Calculated properties

Calculations on a sheet of AlOCl [No. 29] (1 layer) with HSE12s yield a calculated energy band gap of 6.04 eV.
With HSE06, we obtain for a (110) slab of CoPd₂Al₃ [No. 123] (8.2 Å film) a density of states N(E) averaged over approximately E_F ± 0.2 eV of 0.255 states/eV per atom, a spin polarization ratio near the Fermi energy of 1.08 % and a maximum site-projected spin moment of 1.706 μ_B.
With LDA, we obtain for B2 YRh a density of states N(E) averaged over approximately E_F ± 0.4 eV of 0.481 states/eV per atom.
Calculations on the (110) surface of LiTlSe2 [I-42d] (8.4 Å film) with vdW-DF3-opt1 yield an ionization potential (IP) of 6.09 eV.